Computed values

DFT-r2SCAN predicts that U₂AsN₂ [No. 164] has a ρ of 11.07 g/cm^3, an E_compound − E_competing phases of -70 meV atom⁻¹, a cohesive energy per atom of 6.25 eV/atom and a DOS at the Fermi level of 0.42 per eV per atom.
DFT-r2SCAN gives MnPd₂ [No. 62] a ρ of 9.98 g/cm^3, an E_compound − E_competing phases of -14 meV atom⁻¹, a cohesive energy per atom of 4.26 eV/atom and a DOS at the Fermi level of 0.20 per eV per atom.
HSEsol predicts that BiSbTe [No. 156] has a ρ of 7.82 g/cm^3 and an E_compound − E_competing phases of 7 meV atom⁻¹.
DFT-r2SCAN gives Ti6Pd7Al16 [Fm-3m] a ρ of 5.42 g/cm^3, an E_compound − E_competing phases of 16 meV atom⁻¹, a cohesive energy per atom of 4.62 eV/atom and a DOS at the Fermi level of 0.27 per eV per atom.
revTPSS predicts that D0a Cu₃Al has a ρ of 7.58 g/cm^3 and a DOS at the Fermi level of 0.33 per eV per atom.
r²SCAN+U predicts that RbFeTi₃O₈ [No. 8] has a ρ of 4.41 g/cm^3 and an E_compound − E_competing phases of 14 meV atom⁻¹.
DFT-r2SCAN predicts that NaLiS [P4/nmm] has a ρ of 1.97 g/cm^3, an E_compound − E_competing phases of -10 meV atom⁻¹ and a cohesive energy per atom of 3.27 eV/atom.
DFT-r2SCAN gives Ca₃Sn [No. 62] a ρ of 3.12 g/cm^3, an E_compound − E_competing phases of 48 meV atom⁻¹, a cohesive energy per atom of 2.90 eV/atom and a DOS at the Fermi level of 0.06 per eV per atom.
DFT-r2SCAN predicts that Sc₅AlSe₄ [No. 87] has a ρ of 4.52 g/cm^3, an E_compound − E_competing phases of 59 meV atom⁻¹, a cohesive energy per atom of 4.89 eV/atom and a DOS at the Fermi level of 0.37 per eV per atom.
r²SCAN+U predicts that Ni₇(PO₄)₆ [No. 2] has a ρ of 4.14 g/cm^3, an E_compound − E_competing phases of 86 meV atom⁻¹ and a DOS at the Fermi level of 0.26 per eV per atom.
DFT-r2SCAN gives Al2Ti7O15 [C2/m] a ρ of 4.17 g/cm^3, an E_compound − E_competing phases of 5 meV atom⁻¹, a cohesive energy per atom of 6.70 eV/atom and a DOS at the Fermi level of 0.28 per eV per atom.
DFT-r2SCAN predicts that Pd₁₃Ga₂ [No. 2] has a ρ of 11.37 g/cm^3, an E_compound − E_competing phases of 24 meV atom⁻¹, a cohesive energy per atom of 4.18 eV/atom and a DOS at the Fermi level of 1.13 per eV per atom.
DFT-r2SCAN predicts that ZrWN2 [P4/mmm] has a ρ of 11.41 g/cm^3, a cohesive energy per atom of 6.65 eV/atom and a DOS at the Fermi level of 0.50 per eV per atom.
r²SCAN+U+rVV10 predicts that CaCo4(TeO3)4Cl2 [C2/c] has a ρ of 4.88 g/cm^3 and an E_compound − E_competing phases of 2 meV atom⁻¹.
DFT-r2SCAN predicts that LiLa₄CuO₈ [No. 65] has a ρ of 6.85 g/cm^3, an E_compound − E_competing phases of -27 meV atom⁻¹ and a cohesive energy per atom of 6.16 eV/atom.
DFT-r2SCAN gives FeCoAs4 [P2/m] a ρ of 7.49 g/cm^3, an E_compound − E_competing phases of 18 meV atom⁻¹, a cohesive energy per atom of 3.69 eV/atom and a DOS at the Fermi level of 0.12 per eV per atom.
DFT-r2SCAN gives La₅AgS₈ [No. 82] a ρ of 5.28 g/cm^3, an E_compound − E_competing phases of 28 meV atom⁻¹ and a cohesive energy per atom of 5.54 eV/atom.
DFT-r2SCAN predicts that Li3Pd4Bi [Pmma] has a ρ of 8.91 g/cm^3, an E_compound − E_competing phases of 15 meV atom⁻¹, a cohesive energy per atom of 3.35 eV/atom and a DOS at the Fermi level of 0.28 per eV per atom.
r²SCAN+rVV10 predicts that ZnGaAsS [No. 160] has a ρ of 4.78 g/cm^3, an E_compound − E_competing phases of 41 meV atom⁻¹ and a cohesive energy per atom of 3.38 eV/atom.
DFT-r2SCAN predicts that PdAsS [No. 198] has a ρ of 6.59 g/cm^3, an E_compound − E_competing phases of -50 meV atom⁻¹, a cohesive energy per atom of 3.72 eV/atom and a DOS at the Fermi level of 0.48 per eV per atom.
DFT-r2SCAN predicts that Sc₃In [No. 221] has a ρ of 4.48 g/cm^3, an E_compound − E_competing phases of 17 meV atom⁻¹, a cohesive energy per atom of 3.98 eV/atom and a DOS at the Fermi level of 0.60 per eV per atom. In the lab, Sc3In (hexagonal, P63/mmc) shows a density of 4.38 g/cm³.
DFT-r2SCAN gives Ni5Pt2 [P4/mmm] a ρ of 13.40 g/cm^3, an E_compound − E_competing phases of 10 meV atom⁻¹, a cohesive energy per atom of 5.03 eV/atom and a DOS at the Fermi level of 1.25 per eV per atom.
DFT-r2SCAN predicts that CaTi₂Ir₂ [No. 139] has a ρ of 8.92 g/cm^3, an E_compound − E_competing phases of -27 meV atom⁻¹, a cohesive energy per atom of 5.93 eV/atom and a DOS at the Fermi level of 0.80 per eV per atom.
DFT-r2SCAN predicts that ThNi₂In₂ [No. 129] has a ρ of 9.67 g/cm^3, an E_compound − E_competing phases of 109 meV atom⁻¹, a cohesive energy per atom of 4.33 eV/atom and a DOS at the Fermi level of 0.90 per eV per atom.